DFT-r2SCAN run on In-Zn-O in the amorphous phase (In:Zn at. ratio 5:1), Zn atom (bonded to 4 O; to 5 O without the defect; 3.07 Å from the defect) at interstitial H (charge -1; as H on metal; nearest metals In at 1.8 Å, In at 1.9 Å, In at 2.1 Å, Zn at 3.1 Å and In at 3.4 Å) (remark: not checked against measurements; a learned potential made the glass; the structure isn't a minimum in HSE06; usually not the lowest form at this charge; without the cell's charged background, about 0.2 eV higher per unit of positive charge; with the core hole its sign may differ) finished: Zn 1s XPS binding energy shift (initial-state approximation) referenced to the mean of all Zn sites in the defect-free film = 0.42 eV, initial-state zinc 1s core-electron binding energy minus that of the same atom without the defect = 0.18 eV